First-principles data

| compound | symmetry | functional | result |
|---|---|---|---|
| monoclinic ThCs2Br2Cl4 | C2/m, monoclinic | r2SCAN+rVV10 | modulus of the thorium nuclear quadrupole coupling e²Qq/h 1083 MHz; highest Th NQR frequency 297 MHz; electric field gradient (EFG) Vzz at bromine nuclei 6.33 ×10²¹ V/m²; asymmetry parameter of the electric field gradient at Br 0.52; modulus of the bromine nuclear quadrupole coupling e²Qq/h 47.3 MHz; highest Br NQR frequency 24.7 MHz |
| tetragonal Bi3Ba4NaO | I4/mcm, tetragonal | r2SCAN+rVV10 | modulus of the barium nuclear quadrupole coupling e²Qq/h 52.2 MHz; highest Ba NQR frequency 29.6 MHz; electric field gradient (EFG) Vzz at oxygen nuclei -0.28 ×10²¹ V/m²; asymmetry parameter of the electric field gradient at O 0.00; modulus of the oxygen nuclear quadrupole coupling e²Qq/h 0.173 MHz; highest O NQR frequency 0.052 MHz |